Calculated properties

Q: What does r2SCAN shifted to the HSE06 gap give for La(SeO4)Cl [C2/m]?
A: The direct absorption edge (α = 1 μm⁻¹) is 5.40 eV, the computed absorption onset relative to the band gap is 0.45 eV, the direct absorption edge (α = 10 μm⁻¹) is 6.00 eV, the optical absorption coefficient for vertical transitions at a wavelength of 589 nm is 0.00 per μm and the maximum theoretical PV efficiency for a 0.5-micrometer-thick absorber (direct absorption only) is 0.0 %.

Q: What does r2SCAN+rVV10 shifted to the HSE06 gap give for CsBiBe2Cl8 [R-3]?
A: The direct absorption edge (α = 1 μm⁻¹) is 4.70 eV, the computed absorption onset relative to the band gap is 0.06 eV, the direct absorption edge (α = 10 μm⁻¹) is 4.72 eV, the optical absorption coefficient for vertical transitions at a wavelength of 589 nm is 0.00 per μm and the maximum theoretical PV efficiency for a 0.5-micrometer-thick absorber (direct absorption only) is 0.0 %.

Q: What does r2SCAN shifted to the HSE06 gap give for TlZnAlF6 [Imma]?
A: The direct absorption edge (α = 1 μm⁻¹) is 7.07 eV, the computed absorption onset relative to the band gap is 0.37 eV, the direct absorption edge (α = 10 μm⁻¹) is 7.46 eV, the optical absorption coefficient for vertical transitions at a wavelength of 589 nm is 0.00 per μm and the maximum theoretical PV efficiency for a 0.5-micrometer-thick absorber (direct absorption only) is 0.0 %.

Task: estimate the r2SCAN+rVV10 shifted to the HSE06 gap result for C8H6FKO3 [P2_1/c, no. 14].
Answer: direct absorption edge (α = 1 μm⁻¹) 4.68 eV, computed absorption onset relative to the band gap 0.06 eV, direct absorption edge (α = 10 μm⁻¹) 4.80 eV, optical absorption coefficient for vertical transitions at a wavelength of 589 nm 0.00 per μm and maximum theoretical PV efficiency for a 0.5-micrometer-thick absorber (direct absorption only) 0.0 %